Computed values

Within r²SCAN, the ScZrRuGa(1 1 0) surface (P4mm, No. 99) (4.6 Å film) is found to have a surface formation energy of 1.68 J/m².

The (10-10) surface of WB4 (P63/mmc) (5.1 Å film) was studied in r²SCAN, where its surface formation energy equals 2.79 J/m².

the ordered ZrIn0.5Al0.5(1 1 0) surface (Pmmm, No. 47) (5.0 Å film) was studied in r²SCAN, where its surface formation energy equals 1.52 J/m².

the Cu3Si(1 1 1) surface (Pm-3m, No. 221) (6.2 Å film) was studied in GGA-PBEsol, where its surface formation energy equals 1.29 J/m².

the MgLa2NbO6(11-20) surface (R-3, No. 148) (8.6 Å film) was studied in r²SCAN, where its surface formation energy equals 1.04 J/m².

Within GGA-PBEsol, the (110) surface of VW2Cr3 (P4/mmm) (4.2 Å film) is found to have a surface formation energy of 3.39 J/m².

Within GGA-PBEsol, the Sc2Ru3In(1 0 0) surface (Cmmm, No. 65) (8.8 Å film) is found to have a surface formation energy of 2.06 J/m².

The (11-20) surface of MgYPd4Sn2 (R-3m) (11.5 Å film) was studied in r²SCAN, where its surface formation energy equals 1.02 J/m².